First-principles data

Within a calculation of effective masses (r2SCAN on HSE06's structure, without spin-orbit coupling), Cl6Cs2HgPd (I4/mmm) is found to have a mean hole mass of 2.32 mₑ, a density-of-states mass of the electrons of 3.17 mₑ, an electron mass in the lightest direction of 1.11 mₑ, an electron mass in the heaviest direction of 2.55 mₑ, an electrons' distance to the next band at their edge of 2.18 eV and a density-of-states mass of the holes of 4.01 mₑ.
Li3SbO4 (C2/m) was studied in r2SCAN meta-GGA, where its net magnetic moment equals 0.00 μB/atom.
K2O7Ti3 (P21/m) was studied in r2SCAN+rVV10, where its formation energy equals -3.09 eV/atom.
Within r2SCAN+rVV10, KLiBe2F6 (P1) is found to have a calculated band gap of 8.01 eV.
H4MgNa2 (I4/mmm) was studied in DD-r2SCANH, where its excess of the least direct gap over the band gap by DD-r2SCANH equals 0.54 eV.
AsN3O4Y2 (C2) was studied in r2SCAN+rVV10, where its lowest optical vibration equals 48 cm⁻¹, its highest vibration at Γ, with the longitudinal shift equals 2277 cm⁻¹, its total width of the hyperbolic ranges equals 522 cm⁻¹ and its lowest polar vibration equals 48 cm⁻¹.
C2Na2O6Sr (R-3) was studied in r2SCAN, of the electrons alone, at long wavelengths, where its refractive index equals 1.542 and its birefringence equals 0.125.
Within r2SCAN meta-GGA, Ge2N4Th (I-4) is found to have a volume of 14.1 Å³/atom.
Within rev-vdW-DF2, Ba3GeS4Se (R3m) is found to have a volume of 29.6 Å³/atom.
Within r2SCAN meta-GGA, Li3PrBi2 (P-3m1) is found to have a density of 6.68 g/cm³, an energy above competing phases of -21 meV/atom and a states at Fermi level of 0.02 per eV per atom.
C49 HfSi2 was studied in isotropic Eliashberg theory in PBEsol, where its superconducting temperature by isotropic Eliashberg theory equals 0.0 K.
InLuRh2 (Fm-3m) was studied in PBEsol, Reuss's bound at 300 K, where its Reuss bulk modulus at 300 K by PBEsol equals 150.6 GPa.